First-principles data

Formula	Space group	Functional	Bulk elastic modulus [GPa]
orthorhombic AgBaP3O9	P2_12_12_1	r2SCAN	40
triclinic FeLaN3	P-1	r2SCAN	112
orthorhombic AlGaPtRu	Pmmm	r2SCAN	220
triclinic C13H18N2O7	P1	r2SCAN+rVV10	16
orthorhombic LaSrSi2	Amm2	r2SCAN	56
tetragonal Co2SmP2	I4/mmm	r2SCAN	142
monoclinic Pd8CrMo2	C2/m	r2SCAN	192
tetragonal AlGa8In2	P4/mmm	r2SCAN	47
monoclinic La6SiP2Se3	C2/m	r2SCAN+rVV10	73
C10H11NO2	P21	r2SCAN+rVV10	14
triclinic C8H10N2OS	P-1	r2SCAN+rVV10	15
tetragonal RuNiSc2	P4/mmm	r2SCAN	133
LaGaSnGe	Pmmm	r2SCAN	65
orthorhombic InSm3S6	Pnnm	r2SCAN	84
triclinic CoMn3	P-1	r2SCAN	105
orthorhombic strontium selenate	Cmcm	r2SCAN	52
heazlewoodite (trinickel disulphide)	-	r2SCAN	139
monoclinic Ga2Co4La3	C2/m	r2SCAN	74
orthorhombic Zn6La5Sr	Cmmm	r2SCAN	46
Mn2FeCo	F-43m	r2SCAN	122
SrCu4P2	R-3m	r2SCAN	97
monoclinic Al2La3Ge4	C2/m	r2SCAN	71
tetragonal ZnAuPtMg	I-4m2	r2SCAN	135
tetragonal GaZnPt2Y	I-4m2	r2SCAN	132